DFT results

Q: What does PBEsol give for YNi₂In (P6₃/mmc)?
A: The density of states within about 0.4 eV of the Fermi energy is 0.681 states/eV per atom.

Q: What does optPBE-vdW give for CsUCuSe₃ (Cmcm)?
A: The density of states within about 0.4 eV of the Fermi energy is 0.756 states/eV per atom, the DOS spin polarization near EF is 98.53 % and the largest local spin magnetic moment μ_spin is 2.066 μB.

Q: What does r2SCAN give for Nb₂Rh₅Pt₅ (C2/m)?
A: The density of states within about 0.4 eV of the Fermi energy is 0.817 states/eV per atom.

Q: What does optPBE-vdW give for a B dopant on a N site (site 2 of 4) in NbW₄CN₄ (P3m1) (1 in 16)?
A: The density of states within about 0.4 eV of the Fermi energy is 0.371 states/eV per atom.